{"formula": "4H SiC (0001) slab with one H on every top Si atom", "case": "recoil ejection of SiH from the surface, kick 25° from the outward normal at a random open azimuth to the group SiH as a whole, which has 3 Si-C bonds to the surface and whose Si lies 1.49 Å below the highest atom, 0.98 nm² cell at 0 K, one trajectory after a recoil of 14.91 eV", "xc": "r²SCAN molecular dynamics", "local moment μ(SiH) (within atomic spheres, t = 83.75 fs) [μ_B]": 0.25, "local moment μ(SiH) (within atomic spheres, t = 103.76 fs) [μ_B]": 0.27}